Computed values

indium aluminum oxide (InAlO3) [P63/mmc], neutral interstitial Al, 30-atom cell by DFT-PBEsol (remark: doubtful) => M_tot per cell 0.278 μ_B, max. atomic spin moment m_s 0.030 μ_B
Cd3SSe2 [Cm], As substituting for S (site 1 of 2), 1 in 6 by DFT-r2SCAN => a 15.77 Å, unit-cell edge length b 4.313 Å, unit cell dimension c 10.22 Å, mean dopant-site bond length (CN = 4) 2.629 Å, volumetric strain based on volume per atom 0.678 %
defect chalcopyrite CdAl2Te4, Li-on-Cd substitution, 1 in 5 by DFT-PBE => a 6.258 Å, unit cell dimension c 11.88 Å, mean dopant-site bond length (CN = 4) 2.774 Å, volumetric strain based on volume per atom -1.039 %
Mg3 S1 Te2(11-20) surface [P-3m1], 10.0 Å film by WC => electron affinity χ 4.3 eV